{"compound": "(0001) surface of β-Si3N4 bearing 6.0 NH2 and 6.0 NH per square nanometer", "system": "band of the Si-N stretch of NH2 bonded to Hf and Si (mixed with the motion of the slab's own bonds; 4 modes per cell) at the reacting site before the step N-HfCl3* + NH3 → N-HfCl2(NH2)* + HCl (earlier: HfCl4 binds at N-H and loses Cl as HCl), slab model with a cell area of 1.5 nm²", "method": "PBEsol", "mean length of the stretching bonds [Å]": 1.762}
{"compound": "clean (-111) facet of m-HfO2", "system": "band of the symmetric Si-C stretch of CH3 bonded to Si (one mode per cell) at the reacting site after the step SiMe3(NMe2) → SiMe3* + NMe2*, slab model with a cell area of 1.3 nm²", "method": "PBEsol", "remark": "the product may have lower forms", "mean length of the stretching bonds [Å]": 1.871}
{"compound": "(0001)-oriented α-Al2O3 with a hydroxylated surface (15.3 bridging OH sites/nm²)", "system": "band of the Al-O stretch of OH bonded to two Al and Hf (mixed with the skeletal bend at Al bonded to six O; motion of the slab's own bonds; one mode per cell) at the reacting site after the step O-H* + HfI4 → O-HfI3* + HI, slab model with a cell area of 1.4 nm²", "method": "PBEsol", "remark": "the product may have lower forms", "mean length of the stretching bonds [Å]": 1.868}
{"compound": "4H-SiC(0001) surface with each topmost Si atom terminated by one OH group", "system": "band of the antisymmetric Si-O stretch of O bonded to two Si (one mode per cell) at the reacting site after the step O-H* + SiMe3(NMe2) → O-SiMe3* + HNMe2, slab model with a cell area of 1.0 nm²", "method": "PBEsol", "remark": "an idealized termination; the product may have lower forms", "mean length of the stretching bonds [Å]": 1.661}
{"compound": "hydrogen-covered 2×1 silicon (001) surface", "system": "band of the Si-H stretch of SiH2 bonded to two Si (the lower in wavenumber of 2 such; one mode per cell) at the reacting site before the step H* + H* → H2(g) (with one atom from each of two neighbouring top atoms that aren't dimerised (SiH-H and GeH-H); each site atom also has an outer H), slab model with a cell area of 2.4 nm²", "method": "rev-vdW-DF2", "mean length of the stretching bonds [Å]": 1.505}
{"compound": "amorphous SiO2 surface model (OH coverage = 4.1 nm⁻²)", "system": "band of the Si-O stretch of OH bonded to Si (mixed with the bend of OH bonded to Si; motion of the slab's own bonds; the higher in wavenumber of 2 such; one mode per cell) at the reacting site after the step O-H* + HfCl4 → O-HfCl3* + HCl, slab model with a cell area of 1.5 nm²", "method": "rev-vdW-DF2", "remark": "one small patch, and a learned potential made the glass; the product may have lower forms", "mean length of the stretching bonds [Å]": 1.603}
{"compound": "Ge(100)-(2×1), with one OH and one H on each dimer, and every OH on the same side of the row", "system": "band of the N-C stretch of CH3 bonded to N (mixed with the skeletal bend at Hf bonded to three N and O; N-C stretch of CH2 bonded to C and N; the higher in wavenumber of 2 such; 3 modes per cell) at the reacting site after the step O-H* + Hf(NEtMe)4 → O-Hf(NEtMe)3* + HNEtMe, 1.3 nm² cell", "method": "r²SCAN+rVV10", "remark": "the product may have lower forms", "mean length of the stretching bonds [Å]": 1.453, "Cartesian force constant between the bond's two atoms (along the bond) [eV/Å²]": 19.8, "share of the named motion in the band [%]": 27}
{"compound": "bare Mo(110)", "system": "band of the symmetric N-H stretch of NH2 bonded to two Mo (one mode per cell) at the reacting site after the step NH3 → NH2* + H* (NH3 dissociates at a bond to H), 1.1 nm² cell", "method": "rev-vdW-DF2", "remark": "the product may have lower forms", "mean length of the stretching bonds [Å]": 1.026}
{"compound": "clean Si0.25Ge0.75(001)-2×1", "system": "band of the Si-H stretch of SiH3 bonded to Si (the lower in wavenumber of 2 such; one mode per cell) at the reacting site after the step Si2H6(g) → Si2H5* + H* (at the two atoms of one dimer (bare Si and bare Si)), 2.5 nm² cell", "method": "PBEsol", "remark": "the product may have lower forms", "mean length of the stretching bonds [Å]": 1.564}
{"compound": "(111)-oriented bixbyite In2O3 with a hydroxylated surface (bridging OH: 3.4 nm⁻²)", "system": "band of the O-H stretch of OH bonded to two In (3 modes per cell), slab model with a cell area of 1.8 nm²", "method": "rev-vdW-DF2", "mean length of the stretching bonds [Å]": 0.973}